Nb3Mn8Ga (space group R3m) by r2SCAN => bulk resistivity times mean free path along the axis where the product is largest 40.3 ×10⁻¹⁶ Ω m²